HSE06 ΔSCF on r2SCAN+rVV10 geometries predicts that a surface O atom (bonded to H and 2 Al, and to Zn of the adsorbate; donating 2 H bonds to O; level with the adsorbate-free surface's top heavy atom) beside intact adsorbed ZnMe2 on hydroxylated (0001) surface of α-Al2O3 with a bridging OH density of 15.3 nm⁻² (adsorption density 0.73 nm⁻²) (remark: its lab check passed, but had no case like this) has a core-level O 1s binding energy (from the vacuum level of the adsorbate-free surface, calibrated to one measured line) of 535.74 eV and a core-level O 1s binding-energy shift (relative to the substrate's own line) of 1.59 eV.

r2SCAN ΔSCF on r2SCAN+rVV10 geometries gives a surface O atom (bonded to 2 Hf, and to Hf of the adsorbate; accepting an H bond from O; 0.6 Å below the adsorbate-free surface's top heavy atom) beside intact adsorbed HfBr4 on surface-hydroxylated m-HfO2(-111) (2.3 OH_t and 2.3 OH_br per nm²) (adsorption density 0.76 nm⁻²) (remark: its lab check passed, but had no case like this; at best metastable, as a reacted form is lower; a bond of the surface opens) a core-level O 1s binding energy (from the vacuum level of the adsorbate-free surface, calibrated to one measured line) of 535.58 eV, a core-level O 1s binding-energy shift (relative to the substrate's own line) of 0.38 eV, an initial-state part of the O 1s shift (relative to the substrate's own line) of 0.35 eV and a final-state (screening) part of the O 1s shift (relative to the substrate's own line) of 0.03 eV.

PBEsol ΔSCF on r2SCAN+rVV10 geometries gives an O atom (in C4MoO4; bonded to C; O-C 1.14 Å; one of 2 alike) of reacted Mo(CO)6 (split into C4MoO4 (on Rh) and 2 × CO (on Rh)) on clean Rh(111) (adsorption density 1.01 nm⁻²) (remark: its lab check passed, but had no case like this; other products may be lower; a charge-transfer final state, so the main line may lie higher) a core-level O 1s binding energy (from the Fermi level, calibrated to one measured line) of 531.63 eV.

r2SCAN ΔSCF on r2SCAN+rVV10 geometries predicts that an O atom (bonded to 2 O) of intact adsorbed O3 on OH-terminated amorphous InGaZnO4 (6.9 OH nm⁻²) (adsorption density 0.86 nm⁻²) (remark: its lab check passed, but had no case like this; one small patch, and a learned potential made the glass; the surface is metastable, as it has a lower form; a bond of the surface opens; less sure, as electrons probably drifted into a level that the hole pulls down) has a core-level O 1s binding energy (from the vacuum level of the adsorbate-free surface, calibrated to one measured line) of 539.67 eV, a core-level O 1s binding-energy shift (relative to the substrate's own line) of 5.12 eV and a final-state (screening) part of the O 1s shift (relative to the substrate's own line) of 0.98 eV.

RPBE ΔSCF on r2SCAN+rVV10 geometries predicts that a surface O atom (bonded to Ru, and to C of the adsorbate; 1.0 Å above the adsorbate-free surface's top heavy atom) beside intact adsorbed 1,3-dimethylimidazol-2-ylidene on (2×2)-O/Ru(0001) (0.25 ML, hcp hollow) (adsorption density 0.99 nm⁻²) (remark: its lab check passed, but had no case like this; a bond of the surface opens) has a core-level O 1s binding energy (from the Fermi level, calibrated to one measured line) of 531.47 eV.

PBEsol ΔSCF on r2SCAN geometries gives an O atom (bonded to 1 Al at 1.82 Å and 3 W at 2.19 to 2.28 Å; 1.5 Å outside the electrode's outer plane) in a stack of amorphous Al2O3 between W(110) electrodes (remark: atoms' shifts narrowly missed their lab check; one small model of the interface; the stack has a lower, rebuilt form; the oxide's binding energies are probably too high) a core-level O 1s binding energy (from the Fermi level, calibrated to one measured line) of 531.59 eV.

HSE06 ΔSCF on r2SCAN+rVV10 geometries gives an O atom (bonded to Mo) of intact adsorbed MoOCl4 on α-quartz SiO2(0001) with 9.7 geminal silanols per nm² (coverage 0.70 per nm²) (remark: its lab check passed, but had no case like this; less sure, as electrons probably drifted into a level that the hole pulls down) a core-level O 1s binding energy (from the vacuum level of the adsorbate-free surface, calibrated to one measured line) of 538.29 eV and a core-level O 1s binding-energy shift (relative to the substrate's own line) of 0.31 eV.

r2SCAN ΔSCF predicts that an O atom (bonded to 3 Hf at 2.02 to 2.15 Å; 1.6 Å from the defect's centre; 3.1 Å into the amorphous HfO2 from the electrode's outer plane) at an O vacancy (2.2 Å into the amorphous HfO2 from the electrode's outer plane) in a stack of amorphous HfO2 sandwiched between two Ru(0001) electrodes (remark: atoms' shifts narrowly missed their lab check; one small model of the interface; the stack has a lower, rebuilt form; includes a wider rearrangement of the stack; the oxide's binding energies are probably too high) has a core-level O 1s binding energy (from the Fermi level, calibrated to one measured line) of 530.35 eV.

PBEsol ΔSCF on r2SCAN+rVV10 geometries gives a surface O atom (bonded to H and Si, and to Al of the adsorbate; donating an H bond to O; level with the adsorbate-free surface's top heavy atom) beside intact adsorbed AlMe3 on silicon (100) surface (2×1) whose dimers each carry one hydrogen atom and one OH group, with all the groups on the same side of the row (adsorption density 0.85 nm⁻²) (remark: its lab check passed, but had no case like this; at best metastable, as a reacted form is lower) a core-level O 1s binding energy (from the vacuum level of the adsorbate-free surface, calibrated to one measured line) of 537.27 eV.

r2SCAN ΔSCF on r2SCAN+rVV10 geometries predicts that a surface O atom (bonded to H and Al, and to Hf of the adsorbate; donating an H bond to Cl; 0.1 Å below the adsorbate-free surface's top heavy atom; one of 3 alike) beside intact adsorbed HfCl4 on AlN(0001), with OH on three in four of the top Al atoms and H2O on the rest (coverage 1.00 per nm²) (remark: its lab check passed, but had no case like this; the slab has an unscreened polarization field; the surface is metastable, as it has a lower form; the slab's own field lowers the top's lines by roughly 0.55 eV against the substrate's; at best metastable, as a reacted form is lower; a bond of the surface opens) has a core-level O 1s binding energy (from the vacuum level of the adsorbate-free surface, calibrated to one measured line) of 536.58 eV.

r2SCAN ΔSCF gives an added O atom (bonded to 5 W at 1.96 to 2.32 Å; 3.5 Å into the electrode from the electrode's outer plane) at interstitial O (3.5 Å into the electrode from the electrode's outer plane) in a stack of monoclinic HfO2(010) between W(110) electrodes with 5.6 more O per nm² (remark: atoms' shifts narrowly missed their lab check; one small model of the interface) a core-level O 1s binding energy (from the Fermi level, calibrated to one measured line) of 532.22 eV.

r2SCAN ΔSCF on r2SCAN+rVV10 geometries predicts that an O atom (in CH3O3S, which has no bond to the surface; bonded to S; accepting an H bond from N; one of 3 alike) of reacted MeSO3H (split into CH3O3S (with no bond to the surface) and H (on N)) on (0001) surface of β-Si3N4 with NH2 and NH coverages of 6.0 and 6.0 nm⁻² (adsorption density 0.67 nm⁻²) (remark: its lab check passed, but had no case like this; other products may be lower) has a core-level O 1s binding energy (from the vacuum level of the adsorbate-free surface, calibrated to one measured line) of 535.30 eV.

r2SCAN ΔSCF predicts that an O atom (bonded to 2 W at 2.07 to 2.54 Å and 2 Zr at 2.09 to 2.18 Å; 1.7 Å into the orthorhombic Hf0.5Zr0.5O2 from the electrode's outer plane that the polarization points towards) in a stack of orthorhombic Hf0.5Zr0.5O2 capacitor with W(001) electrodes and 6.0 excess oxygen atoms per nm² (remark: atoms' shifts narrowly missed their lab check; one small model of the interface; the stack has a lower, rebuilt form; the oxide's binding energies are probably too high) has a core-level O 1s binding energy (from the Fermi level, calibrated to one measured line) of 530.67 eV.

r2SCAN ΔSCF on r2SCAN+rVV10 geometries predicts that an O atom (in ClMoO2; bonded to Mo, and to Al of the surface; one of 2 alike) of the adsorbed product of the step MoO2Cl2 → MoO2Cl* + Cl* on clean Al(111) (adsorption density 0.91 nm⁻²) (remark: its lab check passed, but had no case like this; not fully relaxed in its magnetic state; the product may have lower forms) has a core-level O 1s binding energy (from the Fermi level, calibrated to one measured line) of 529.73 eV.

LAK ΔSCF on r2SCAN geometries gives an O atom (bonded to 1 Al at 1.77 Å and 2 Hf at 2.12 to 2.16 Å; bonded to the added Al; 2.1 Å into the amorphous HfO2 from the electrode's outer plane) at Al on Ti's site (0.9 Å outside the electrode's outer plane) in a stack of amorphous HfO2 between TiN(001) electrodes with 5.2 more O per nm² (remark: atoms' shifts narrowly missed their lab check; one small model of the interface; the stack has a lower, rebuilt form; includes a wider rearrangement of the stack; atoms move off their sites; the oxide's binding energies are probably too high) a core-level O 1s binding energy (from the Fermi level, calibrated to one measured line) of 530.09 eV.

RPBE ΔSCF on r2SCAN+rVV10 geometries predicts that a surface O atom (bonded to 3 Mo, and to Mo of the adsorbate; 0.1 Å above the adsorbate-free surface's top heavy atom) beside reacted Mo(CO)6 (split into C5MoO5 (on Mo and O) and CO (on Mo)) on Mo(110), with half a layer of O in threefold hollows (2×1) (coverage 0.89 per nm²) (remark: its lab check passed, but had no case like this; other products may be lower) has a core-level O 1s binding energy (from the Fermi level, calibrated to one measured line) of 530.84 eV.

PBEsol ΔSCF on r2SCAN+rVV10 geometries predicts that a surface O atom (bonded to H and Zn, and to Zn of the adsorbate; donating an H bond to O; 0.5 Å above the adsorbate-free surface's top heavy atom) beside the adsorbed product of the step O-ZnEt* + H2O → O-Zn(OH)* + C2H6 (earlier: ZnEt2 binds at O-H and loses Et as C2H6) on hydroxylated wurtzite ZnO(0001) surface with 5.6 OH per nm² in bridge sites (adsorption density 0.92 nm⁻²) (remark: its lab check passed, but had no case like this; the slab has an unscreened polarization field; the slab's own field lowers the top's lines by roughly 0.2 eV against the substrate's; the product may have lower forms) has a core-level O 1s binding energy (from the vacuum level of the adsorbate-free surface, calibrated to one measured line) of 534.23 eV and a core-level O 1s binding-energy shift (relative to the substrate's own line) of 0.70 eV.

PBEsol ΔSCF on r2SCAN geometries predicts that an added O atom (bonded to 2 Hf at 2.04 to 2.09 Å and 1 Ti at 2.41 Å; 2.1 Å into the monoclinic HfO2(001) from the electrode's outer plane) at interstitial O (2.1 Å into the monoclinic HfO2(001) from the electrode's outer plane) in a stack of m-phase HfO2(001) contacted on both sides by Ti3AlC(001) (remark: atoms' shifts narrowly missed their lab check; one small model of the interface; includes a wider rearrangement of the stack; the stack's own moments are left out; the oxide's binding energies are probably too high) has a core-level O 1s binding energy (from the Fermi level, calibrated to one measured line) of 530.62 eV.

HSE06 ΔSCF on r2SCAN+rVV10 geometries gives an O atom (bonded to C and Hf; one of 4 alike) of gaseous tetraethoxohafnium (Hf(OEt)4) (isolated molecule) (remark: its lab check passed, but lacked some of these elements) a core-level O 1s binding energy (from the vacuum level, calibrated to one measured line) of 536.55 eV and a core-level O 1s binding-energy shift (relative to O bonded to 2 H in gaseous H2O) of -3.35 eV.

LAK ΔSCF on r2SCAN geometries predicts that an O atom (bonded to 1 Ti at 1.85 Å and 2 Zr at 2.11 to 2.29 Å; 1.1 Å from the defect's centre; 2.0 Å into the monoclinic ZrO2(010) from the electrode's outer plane) at an O vacancy (2.0 Å into the monoclinic ZrO2(010) from the electrode's outer plane) in a stack of TiN(001)/m-ZrO2(010)/TiN(001) stack with 5.5 extra O atoms per nm² (remark: atoms' shifts narrowly missed their lab check; one small model of the interface; includes a wider rearrangement of the stack; atoms move off their sites; the defect has rebonded away from its first site; the oxide's binding energies are probably too high) has a core-level O 1s binding energy (from the Fermi level, calibrated to one measured line) of 530.06 eV.

PBEsol ΔSCF on r2SCAN+rVV10 geometries gives an O atom (bonded to N) of intact adsorbed NO on clean Cu(111) (adsorption density 1.14 nm⁻²) a core-level O 1s binding energy (from the Fermi level, calibrated to one measured line) of 530.74 eV.

PBEsol ΔSCF on r2SCAN+rVV10 geometries predicts that an O atom (in CO; bonded to C) of reacted CoCp(CO)2 (split into C6H5CoO (on W) and CO (on W)) on bare W(110) (coverage 0.88 per nm²) (remark: its lab check passed, but had no case like this; other products may be lower) has a core-level O 1s binding energy (from the Fermi level, calibrated to one measured line) of 531.20 eV.

RPBE ΔSCF on r2SCAN+rVV10 geometries gives an O atom (bonded to C and Al, and to Si of the surface) of intact adsorbed AlMe2(OiPr) on CoSi2(111) (bare, Si-Co-Si termination) (adsorption density 0.91 nm⁻²) (remark: its lab check passed, but had no case like this; at best metastable, as a reacted form is lower) a core-level O 1s binding energy (from the Fermi level, calibrated to one measured line) of 531.98 eV.

HSE06 ΔSCF on r2SCAN+rVV10 geometries predicts that a surface O atom (bonded to H, and to Cl of the adsorbate; donating an H bond to O; 1.2 Å above the adsorbate-free surface's top heavy atom) beside reacted Cl2 (split into Cl (on Zr) and ClHO (with OH from the slab, on Zr)) on monoclinic ZrO2(-111) hydroxylated to 4.5 bridged OH groups/nm² (adsorption density 0.75 nm⁻²) (remark: its lab check passed, but had no case like this; other products may be lower; less sure, as electrons probably drifted into a level that the hole pulls down) has a core-level O 1s binding energy (from the vacuum level of the adsorbate-free surface, calibrated to one measured line) of 537.39 eV and a core-level O 1s binding-energy shift (relative to the substrate's own line) of 2.76 eV.